Q: What does r²SCAN+U give for Ra2La2MnW2O12 in R-3m?
A: The heat of formation is -2.94 eV per atom.

Task: estimate the r2SCAN result for Ta2V4Ga3N3 in C2/c.
Answer: magnetization M 0.00 μ_B/atom

Q: What does r2SCAN give for LiTlNd2Mo4O16 in C2/c?
A: The electric field gradient (EFG) Vzz at lithium nuclei is 0.156 ×10²¹ V/m², the ηQ(Li) is 0.34, the unsigned quadrupole coupling constant (QCC) of Li is 0.151 MHz, the maximum lithium nuclear quadrupole resonance (NQR) frequency is 0.077 MHz, the electric field gradient (EFG) Vzz at thallium nuclei is -10.7 ×10²¹ V/m² and the ηQ(Tl) is 0.68.

Task: estimate the r2SCAN result for Sn4O(PO4)2 in P21/c.
Answer: mean Sn Bader volume 24.5 Å³, mean P Bader volume 2.8 Å³ and mean O Bader volume 15.6 Å³

Task: estimate the r2SCAN result for TiPtZnAl in F-43m.
Answer: unscreened plasma energy of the conduction electrons 4.08 eV, lowest bulk plasmon energy 15.38 eV, solar absorptance αs (opaque) 50 %, visible transmittance T_vis at a film thickness of 10 nm 28 % and average imaginary part of the interband relative permittivity (800–2500 nm) 14

Task: estimate the r2SCAN result for Zr3InN in P4/mbm.
Answer: unsigned quadrupole coupling constant (QCC) of N 1.36 MHz and maximum nitrogen nuclear quadrupole resonance (NQR) frequency 1.02 MHz

Task: estimate the HSE06 result for CsCe2Br7 in Pnma.
Answer: computed bandgap 4.34 eV

Task: estimate the r2SCAN result for CaPd2In in P63/mmc.
Answer: Pd 4d orbital occupancy per atom 9.5, DOS-weighted average of E − EF over occupied Pd 4d states -2.90 eV, In 5s orbital occupancy per atom 1.4, DOS-weighted average of E − EF over occupied In 5s states -5.74 eV, In 5p orbital occupancy per atom 2.2 and DOS-weighted average of E − EF over occupied In 5p states -2.78 eV

Task: estimate the r2SCAN result for MnPd6In3 in P21/m.
Answer: electric field gradient (EFG) Vzz at manganese nuclei -1.05 ×10²¹ V/m², ηQ(Mn) 0.95, unsigned quadrupole coupling constant (QCC) of Mn 8.41 MHz and maximum manganese nuclear quadrupole resonance (NQR) frequency 2.24 MHz

Task: estimate the r2SCAN result for YTaO4 in Cmc21.
Answer: computed bandgap 4.12 eV
Experimentally, YTaO4 (phase not stated) has an optical gap of 5.1 eV (undoped, absorption and luminescence spectra).

Task: estimate the r2SCAN result for SrY12Co6 in Im-3.
Answer: Y 4d orbital occupancy per atom 2.1, DOS-weighted average of E − EF over occupied Y 4d states -1.45 eV, Co 3d orbital occupancy per atom 8.0 and DOS-weighted average of E − EF over occupied Co 3d states -1.80 eV

Q: What does r2SCAN give for MgNi2Si2 in Cmcm?
A: The computed bandgap is 0.00 eV.

Task: estimate the r2SCAN result for RhBO3 in R-3c.
Answer: in-plane (ab) electron effective mass 1.8 m₀ and electron effective mass along the c axis 2.2 m₀

Task: estimate the r2SCAN result for La4Al3O10 in I4/mmm.
Answer: K0 195 GPa

Task: estimate the HSE06 result for NiInF6 in P-1.
Answer: computed Eg (direct) 3.08 eV

Task: estimate the r2SCAN result for Sc2Mg2Ru in I4/mmm.
Answer: bare plasma frequency ωpl 4.44 eV, square root of the mean-square Fermi velocity 5.86 ×10⁵ m/s, ρλ 15.3 ×10⁻¹⁶ Ω m², lowest free-carrier plasma energy 4.01 eV, maximum plasma energy ħω_p 5.20 eV and product of resistivity and electron mean free path along the most favourable axis 11.0 ×10⁻¹⁶ Ω m²

Q: What does r2SCAN give for FeNiP in P4/nmm?
A: The computed bandgap is 0.00 eV.

Q: What does r²SCAN+U shifted to the HSE06 gap give for NaCoF3 in Pnma?
A: The RI at 589 nm (along a) is 1.48, the nb(589 nm) is 1.47 and the refractive index nc at 589 nm is 1.48.
In experiments on it, the refractive index is 1.455 (at 589 nm).

Q: What does r2SCAN give for the Mössbauer signal from 119Sn nuclei in Sc2AgSn4 in I4/mmm?
A: The tin isomer shift referenced to SnO2 or CaSnO3 is 2.15 mm/s, the Mössbauer quadrupole splitting of tin is -1.75 mm/s, the electric field gradient (EFG) Vzz at tin nuclei is 18.6 ×10²¹ V/m² and the ηQ(Sn) is 0.94.

Task: estimate the r2SCAN result for Sc3MgAl12 in P4/mmm.
Answer: reflectance at 450 nm 67 %, reflectance at 550 nm 69 %, reflectance at 633 nm 65 % and reflectance at 650 nm 64 %

Task: estimate the r²SCAN+rVV10 result for orthorhombic BaCl2 in Pnma.
Answer: E above hull 0.0 meV per atom, atomization energy per atom 4.65 eV per atom and density ρ 3.99 g/cm3
When it is measured, the cohesive energy is 312.1 kcal/mol (298 K) and the density is 3.9 g/cm³ (298 K).

Task: estimate the r²SCAN+rVV10 result for Sr2CuSbP in Cmc21.
Answer: real part of the dielectric constant at a wavelength of 633 nm 7.1 and ε″(633 nm) 4.7

Q: What does r2SCAN give for NiRu2IrAl4 in R-3m?
A: The mean Ni Bader volume is 15.7 Å³, the mean Ru Bader volume is 22.0 Å³, the mean Ir Bader volume is 24.4 Å³ and the mean Al Bader volume is 4.8 Å³.

Task: estimate the r²SCAN+rVV10 result for AcPdBr in P-3m1.
Answer: computed bandgap 0.69 eV

Task: estimate the r2SCAN result for YZr4Ir5 in P4/mmm (remark: elastically unstable).
Answer: density ρ 12.8 g/cm3

Q: What does r2SCAN give for ZnSbF7 in Imma?
A: The average volume per atom is 15.8 Å3/atom.

Task: estimate the r2SCAN result for La10Ge3Bi3 in P-62m.
Answer: resistivity–mean free path product along the worst axis 54.6 ×10⁻¹⁶ Ω m² and spin polarization of the current 73 %

Q: What does r²SCAN+rVV10 give for BaCuNpSe4 in P21/m?
A: The mean Bader charge on barium atoms is 1.44 e, the mean Bader charge on copper atoms is 0.35 e, the mean Bader charge on neptunium atoms is 1.86 e and the mean Bader charge on selenium atoms is -0.91 e.

Task: estimate the r²SCAN+rVV10 result for CsPdPaSe3 in P21/m.
Answer: magnetic moment at the Pa site 0.11 μ_B

Q: What does r²SCAN+rVV10 give for BaMgSnS4 in Fdd2?
A: The minimum tin–sulfur bond distance d_min is 2.38 angstrom, the minimum magnesium–sulfur bond distance d_min is 2.40 angstrom and the minimum barium–sulfur bond distance d_min is 3.23 angstrom.

Task: estimate the HSE06 result for CeCr(PO4)2 in P-3.
Answer: magnitude of the largest Cr magnetic moment within atomic spheres 2.45 μ_B and magnitude of the largest Ce magnetic moment within atomic spheres 0.97 μ_B

Task: estimate the r2SCAN result for TiTa3Mo2 in P4/mmm.
Answer: heat of formation -0.10 eV per atom